DFT results

Crystal, Space group, Case, Method, Result
AlBSb2, "P-4m2, No. 115", -, mBJ, computed E_g 0.38 eV
BN, "P-6m2, No. 187", "two-dimensional structure, 2 layers thick", rev-vdW-DF2, average electron effective mass 0.95 m_e